Calculated properties

formula & space group & system & method & result \\
\hline
BaPdS$_2$ & Cmcm & - & HSE & calculated direct band gap 1.19 eV \\
B3 BeS & - & - & r²SCAN & lattice thermal conductivity along the a axis at 300 K from the Boltzmann transport equation with r2SCAN 149.84 W/(m K); lattice contribution to the thermal conductivity along b at 300 K (Boltzmann transport, r2SCAN meta-GGA) 149.84 W/(m K); phonon thermal conductivity along the c axis at 300 K from r2SCAN Boltzmann transport calculations 149.84 W/(m K); phonon MFP at 50% of cumulative κ$_L$ at 300 K from the Boltzmann transport equation with r2SCAN 153.6 nm; r2SCAN-BTE orientationally averaged lattice thermal conductivity at 300 K in the isotopically pure limit 162.44 W/(m K); Γ$_{4ph}$/Γ$_{total}$ of heat-carrying phonons at 300 K (r2SCAN, BTE) 5.2 % \\
AlB2-type B$_2$Mn & - & compare: mixture & LDA against the same mixture relaxed again & LDA energy relative to the mixture of competing phases 113 meV atom⁻¹ \\
BHf$_2$Ir$_6$ & Fm$\bar{3}$m & - & isotropic Eliashberg theory in PBEsol & superconducting transition temperature from isotropic Eliashberg theory 0.0 K \\